DFT results

CH₂/Ru(0001) precovered with dmbd at a density of 1.3 nm⁻² (1.59 nm² cell, dmbd: 2,3-dimethylbutadiene) was studied in rev-vdW-DF2 (remark: this method missed its lab check on clean surfaces; the clean surface's cell may differ in width), where its coverage-induced change in adsorption energy from the clean surface (positive if weaker) equals 0.04 eV.
MoO2(acac)2 adsorbed on Mo(110) precovered with 9.1 CO per nm² (1.75 nm² cell, acac: acetylacetonate) was studied in optB88-vdW//rev-vdW-DF2 (remark: the same calculation in rev-vdW-DF2 missed its lab check on clean surfaces; an adsorbed state may be short-lived), where its coverage-induced change in adsorption energy from the clean surface (positive if weaker) equals 2.01 eV.